First-principles data

tetragonal Y₅SiSe₄ in I4/m, (100)-oriented surface, 4.5 Å thick by DFT-PBEsol → work function 2.90 eV